Relaxed structures from a DFT study of a free-standing 0.63 nm diameter [111] nanowire of TiN (Fm-3m); 24 atoms per repeat

They can include metastable forms, forms that only their symmetry keeps from distorting, and reference structures, such as a clean host or a free molecule. Many lattices were held, and may come from another functional.

A wire (12 N and 12 Ti atoms, spin-polarized), relaxed in r2SCAN:
24
Lattice="7.3346 0 0 0 16.3 0 0 -8.15 14.1162" pbc="T F F"
N 1.196 4.109 5.072
N 5.963 2.344 5.245
Ti 2.29 2.514 5.187
Ti 4.864 4.006 5.218
N 3.81 5.744 5.176
Ti 0.135 5.759 5.259
N 1.36 1.67 6.479
Ti 7.32 3.158 6.516
Ti 2.444 4.995 6.53
N 6.112 4.965 6.536
Ti 4.769 6.47 6.492
Ti 5.009 1.652 6.623
N 3.666 3.188 6.557
N 1.084 6.528 6.554
Ti 2.436 2.468 7.995
Ti 0.023 5.623 8.048
N 3.7 5.817 8.015
N 6.101 2.321 8.061
N 1.229 4.072 8.08
Ti 4.898 4.08 8.136
Ti 7.204 3.195 9.348
Ti 2.608 4.959 9.337
N 3.525 3.413 9.458
N 6.268 4.748 9.472
